First-principles data

KCdBr2Cl in P21/m by r2SCAN+rVV10 -> per-atom electron population of the occupied Cl(3p) states 5.7, band center ε_3p − E_VBM of occupied Cl states -1.05 eV
Pu₂OBr₈ in Immm by r2SCAN+rVV10 -> per-atom electron population of the occupied Pu(6d) states 1.8, band center ε_6d − E_VBM of occupied Pu states -2.47 eV, per-atom electron population of the occupied Pu(5f) states 4.9, band center ε_5f − E_VBM of occupied Pu states -1.42 eV, per-atom electron population of the occupied O(2p) states 4.4, band center ε_2p − E_VBM of occupied O states -3.58 eV
C₁₄H₁₉NO₃ in P2₁ by r2SCAN+rVV10 -> per-atom electron population of the occupied N(2p) states 3.3, band center ε_2p − E_VBM of occupied N states -4.56 eV
La-Ga-Bi compound La₈GaBi₅ in I-4 by r2SCAN+rVV10 -> per-atom electron population of the occupied Ga(4p) states 2.3, occupied Ga 4p band center relative to the Fermi level -0.96 eV, per-atom electron population of the occupied Bi(6s) states 1.6, occupied Bi 6s band center relative to the Fermi level -10.89 eV, per-atom electron population of the occupied Bi(6p) states 3.6, occupied Bi 6p band center relative to the Fermi level -2.48 eV